* Heusler FeCo2Ge, +2.4% uniaxial strain along [110], other dimensions held: SevenNet-0 (machine-learned potential) E_strain 2.739 meV atom⁻¹, tension-positive uniaxial stress 3.469 GPa
* NiPt5Fe2 (space group I4/mmm), -1.2% biaxial strain in the (001) plane: MACE-MPA-0 (machine-learned potential) E_strain 4.491 meV atom⁻¹, mean biaxial stress (tension positive) -4.276 GPa
* Pb2Cd2S3Te (space group Pm), +3% uniaxial strain along [010]: SevenNet-0 (machine-learned potential) E_strain 1.673 meV atom⁻¹, tension-positive uniaxial stress 0.591 GPa
* ordered GaTe0.5S0.5 (space group P6_3mc), +0.8% biaxial strain in the (0001) plane: r2SCAN+D4 E_strain 0.987 meV atom⁻¹, mean biaxial stress (tension positive) 0.855 GPa
* rock-salt ZrN (space group Fm-3m), +4.5% shear strain between [001] and [110]: AM05 (remark: doubtful) E_strain 7.969 meV atom⁻¹
* Si5C3 (space group I-42m), +3% uniaxial strain along [001]: GGA-PBEsol E_strain 7.712 meV atom⁻¹, tension-positive uniaxial stress 6.929 GPa
* MgZn2O3 (space group I4/mmm), +2.25% biaxial strain in the (001) plane: WC E_strain 8.461 meV atom⁻¹, mean biaxial stress (tension positive) 5.866 GPa
* ceria (CeO2) (space group Fm-3m), +1% biaxial strain in the (111) plane: optPBE-vdW E_strain 1.550 meV atom⁻¹, mean biaxial stress (tension positive) 2.024 GPa
* Mg3Cd3Se2Te4 (space group P3m1), -1% biaxial strain in the (0001) plane: GGA-PBEsol E_strain 1.369 meV atom⁻¹, mean biaxial stress (tension positive) -0.706 GPa
* Hf2SnS2Se4 (space group P3m1), +3% biaxial strain in the (0001) plane: r2SCAN+D3(BJ) E_strain 19.73 meV atom⁻¹, mean biaxial stress (tension positive) 4.087 GPa
* MgZn2S2Se (space group I-4m2), +1.5% shear strain between [110] and [001]: GGA-PBEsol E_strain 0.540 meV atom⁻¹, shear stress 0.537 GPa
* CuHg2InTe4 (space group Cm), +1.2% biaxial strain in the (010) plane: MACE-MPA-0 (machine-learned potential) E_strain 1.817 meV atom⁻¹, mean biaxial stress (tension positive) 0.713 GPa
* Ca2Cd3Se4Te (space group Cm), +2.25% uniaxial strain along [100]: r²SCAN E_strain 2.913 meV atom⁻¹, tension-positive uniaxial stress 1.579 GPa
* AlN (space group F-43m), +1% biaxial strain in the (001) plane: r²SCAN E_strain 1.793 meV atom⁻¹, mean biaxial stress (tension positive) 2.875 GPa
* δ-Pd2Al3 (space group P-3m1), +2% biaxial strain in the (11-20) plane, other dimensions held: EAM (force field) E_strain 6.344 meV atom⁻¹, mean biaxial stress (tension positive) 2.767 GPa
* Cd3Zn3S2Te4 (space group P3m1), +1.12% shear strain between [1-100] and [0001]: r²SCAN E_strain 0.167 meV atom⁻¹, shear stress 0.168 GPa
* post-perovskite MgGeO3 (space group Cmcm), -2% biaxial strain in the (010) plane: GGA-PBEsol E_strain 10.90 meV atom⁻¹, mean biaxial stress (tension positive) -9.884 GPa
* In2AlN3 (space group P3m1), -1.5% uniaxial strain along [0001], other dimensions held: SevenNet-0+D3(BJ) (machine-learned potential) E_strain 3.056 meV atom⁻¹, tension-positive uniaxial stress -4.734 GPa
* L12 TiAl3 (space group Pm-3m), -0.5% uniaxial strain along [110]: MEAM (force field) E_strain 0.199 meV atom⁻¹, tension-positive uniaxial stress -0.781 GPa
* brookite TiO2 (space group Pbca), -0.8% uniaxial strain along [001]: Buckingham (force field) E_strain 0.442 meV atom⁻¹, tension-positive uniaxial stress -1.702 GPa
* SnPbGe4S2Te4 (space group Cm), -1.5% biaxial strain in the (001) plane: PET-OMAD-S (machine-learned potential) E_strain 1.777 meV atom⁻¹, mean biaxial stress (tension positive) -0.732 GPa
* BaAl2O4 (space group C2), -1.2% uniaxial strain along [001]: PET-OMat-S (machine-learned potential) E_strain 1.250 meV atom⁻¹, tension-positive uniaxial stress -1.997 GPa
* CsC2O2 (space group C2/m), +2.4% uniaxial strain along [010], other dimensions held: MS1 E_strain 0.963 meV atom⁻¹, tension-positive uniaxial stress 0.949 GPa
* 1T-PtTe2, -2.4% biaxial strain in the (0001) plane: SevenNet-0 (machine-learned potential) E_strain 2.556 meV atom⁻¹, mean biaxial stress (tension positive) -0.484 GPa
* In2BP3 (space group I-4m2), -0.5% biaxial strain in the (001) plane: r²SCAN E_strain 0.444 meV atom⁻¹, mean biaxial stress (tension positive) -0.644 GPa
* ordered Sr0.25Ca0.75S (space group P4/mmm), +1.5% uniaxial strain along [110]: vdW-DF2 E_strain 1.804 meV atom⁻¹, tension-positive uniaxial stress 1.424 GPa
* hexagonal Ga2S3, -1% biaxial strain in the (0001) plane: MACE-MPA-0 (machine-learned potential) E_strain 0.976 meV atom⁻¹, mean biaxial stress (tension positive) -0.702 GPa
* CdHgSe2 (space group Cm), +1.5% biaxial strain in the (001) plane, other dimensions held: GGA-PBEsol E_strain 4.294 meV atom⁻¹, mean biaxial stress (tension positive) 1.561 GPa
* Cs3Bi2Br9 (space group P-3m1), -3% biaxial strain in the (0001) plane: r²SCAN E_strain 5.712 meV atom⁻¹, mean biaxial stress (tension positive) -0.837 GPa
* MgInGaO4 (space group R3m), -2% biaxial strain in the (0001) plane: GGA-PBEsol E_strain 8.968 meV atom⁻¹, mean biaxial stress (tension positive) -5.960 GPa
* open-framework Si (Si24) (space group Cmcm), +0.8% uniaxial strain along [010]: SevenNet-l3i5 (machine-learned potential) E_strain 0.533 meV atom⁻¹, tension-positive uniaxial stress 0.971 GPa
* orthorhombic WP, -2% uniaxial strain along [100]: MACE-MPA-0 (machine-learned potential) E_strain 5.027 meV atom⁻¹, tension-positive uniaxial stress -5.467 GPa